DFT results

crystal	symmetry	method	shortest distance from Zr to another atom [Å]
HfZrO4	C2/m	DFT (PBE)	2.203